DFT results

| Formula | Theory | Density of states within about 0.2 eV of the Fermi energy [states/eV per atom] |
|---|---|---|
| cubic LaO3Ti | DFT (LDA) | 0.397 |